Computed values

Calculations on CoNiCu₂ (R3m) with SOGGA yield a mean density of states in a window of roughly ±0.4 eV centred on E_F of 0.878 states/eV per atom, a spin polarisation in the vicinity of the Fermi level of -57.57 % and a largest single-site spin moment (m_max) of 1.619 μ_B.
Calculations on the (001) surface of Pt6Cu5Sb (Immm) (11.9 Å film) with r2SCAN+SOC yield a WF of 5.09 eV.
With LDA, we obtain for the (001) Pb₂O₃ surface (P2₁/c) (slab thickness = 3.6 Å) a CBM depth below vacuum of 4.96 eV.
Calculations on the (100) Zr₂TiO₆ surface (P4₂/mnm) (slab thickness = 7.1 Å) with LDA yield a theoretical direct band gap of 2.707 eV.
With r2SCAN, we obtain for a (110)-oriented slab of TiV₂Mo (thickness: approx. 9 Å) a WF of 4.59 eV.
Calculations on Ti₂V₄Pd₃ (Fmm2) with HSE06 (remark: doubtful: it includes the strain energy of another functional's geometry) yield a formation enthalpy of -0.18 eV per atom.
Calculations on neutral antisite calcium on the zinc sublattice (CaZn) (site 2 of 2) in Ca₂Zn₂Bi₃ (P1̄) (28-atom host supercell, chemical potentials taken from the elemental phases) with PET-OMAD-S (machine-learned potential) yield a ΔE_f of -0.68 eV.
Calculations on Sr₂CuO₃ (Immm) with revTPSS yield a mean density of states in a window of roughly ±0.4 eV centred on E_F of 0.137 states/eV per atom.
Calculations on Sr₂UCuAgS₅ (Cm) with PBEsol yield a density ρ of 5.708 g cm⁻³, a mean nearest-neighbour distance of 2.527 angstrom, an a-axis lattice constant of 13.10 angstrom, a cell length b of 3.945 angstrom, a c-axis lattice parameter of 9.505 angstrom and an angle β between the conventional lattice vectors a and c of 118.1 deg.
With LDA+U, we obtain for the (100) UCuPO surface (P4/nmm) (slab thickness = 3.7 Å) a mean density of states in a window of roughly ±0.2 eV centred on E_F of 0.225 states/eV per atom, a spin polarisation in the vicinity of the Fermi level of 58.62 % and a largest single-site spin moment (m_max) of 1.627 μ_B.
With HSE06, we obtain for a neutral vacancy on the tungsten sublattice (VW) (site 3 of 6) in ZrTaW₁₄ (Cmmm) (supercell of 32 atoms) a mean density of states in a window of roughly ±0.4 eV centred on E_F of 0.398 states/eV per atom.
Calculations on a neutral vacancy on the tantalum sublattice (VTa) (site 1 of 2) in Ta₂WMoSe₈ (P1) (supercell of 24 atoms) with LDA yield a mean density of states in a window of roughly ±0.4 eV centred on E_F of 0.424 states/eV per atom.
Calculations on Cd substituting for Nb in WC-type NbN (P-6m2) (1 in 18) with r2SCAN yield a substitutional energy of 5.28 eV.
Calculations on TlCoBiCl₆ (P312) with HSE06 yield a formation enthalpy of -1.15 eV per atom.
Calculations on manganese on the titanium site (MnTi) in MgTi₂O₄ (I4₁/amd) (1/8 substitution) with HSE06 (remark: doubtful: the cell isn't fully relaxed) yield a mean density of states in a window of roughly ±0.4 eV centred on E_F of 0.075 states/eV per atom, a spin polarisation in the vicinity of the Fermi level of 99.88 %, a net spin magnetization integrated over the cell of 11 μ_B and a largest single-site spin moment (m_max) of 4.393 μ_B.
With PET-OMat-S+D3(BJ) (machine-learned potential), we obtain for a two-dimensional structure of AlPSiS (P3m1) (3-layer-thick film) a cleaving energy of 0.34 J/m².
Calculations on Bi substituting for Zr in ZrWN2 (P-6m2) (1 in 8) with r2SCAN+rVV10 yield a mean density of states in a window of roughly ±0.4 eV centred on E_F of 0.408 states/eV per atom.
With HSE06, we obtain for Zn₄Ga₆Al₅In (C2/m) (remark: doubtful: it includes the strain energy of another functional's geometry) a mixing energy relative to Zn₂Ga₃Al₃ and Zn₂Ga₃In₃ in the Immm structure of 22.90 meV atom⁻¹.
With MACE-MPA-0 (machine-learned potential), we obtain for Mn₂Ga₂Sn (P3̄m1) an average volume per atom of 17.3 Å3/atom.
With HSE06, we obtain for CaScMg₄Cu₄ (P1̄) a theoretical E_g of 0.00 eV.
With AM05, we obtain for RbAuCdS₂ (Pcca) a theoretical largest gap near E_F of 2.140 eV and a theoretical HOMO-LUMO gap of 2.140 eV. Experimentally, RbAuCdS2 (orthorhombic) has a band gap of 2.81 eV.
With HSE06, we obtain for MgTiTa (P4/nmm) an elastic modulus C33 of 92.27 GPa, an elastic modulus C44 of 75.67 GPa and a polycrystalline Poisson's ratio ν (Hill average) of 0.246.
With HSE06, we obtain for the (112̄0) Pt₃Ni surface (R3̄m) (slab thickness = 6.8 Å) a theoretical E_g of 0.00 eV.
With r2SCAN, we obtain for Ir₂Rh₃ (P2₁/m) a theoretical E_g of 0.00 eV.
With r2SCAN+D4, we obtain for a neutral vacancy on the hydrogen sublattice (VH) in Rb₂ZnAsH (P2₁/m) (supercell of 30 atoms) a net spin magnetization integrated over the cell of 1 μ_B and a largest single-site spin moment (m_max) of 0.084 μ_B.
With LAK, we obtain for KLi2VO4 (I-42m) an average electron effective mass of 4.23 mₑ.
Calculations on BaLa₂Se₃ (P3̄m1) with r2SCAN yield an a-axis lattice constant of 4.406 angstrom and a c-axis lattice parameter of 10.97 angstrom.
Calculations on the (100) ordered Hg₀.₅Zn₀.₅Se surface (Pna2₁) (slab thickness = 14.3 Å) with BLYP+D3 yield a CBM depth below vacuum of 4.42 eV.
Calculations on TaMoSe₃Te (Pmm2) with r2SCAN yield a mean density of states in a window of roughly ±0.4 eV centred on E_F of 0.570 states/eV per atom.
With rVV10, we obtain for MnPt₃O₈ (R3̄m) (remark: not the ground state) an average volume per atom of 12.0 Å3/atom.
Calculations on TaNb₇AsP₇ (P2) with HSE03 yield a mean density of states in a window of roughly ±0.4 eV centred on E_F of 0.173 states/eV per atom.
With r2SCAN, we obtain for I substituting for Se in W3Se2Te4 (P-6m2) (1 in 8) (remark: doubtful) a net spin magnetization integrated over the cell of 0.125 μ_B and a largest single-site spin moment (m_max) of 0.039 μ_B.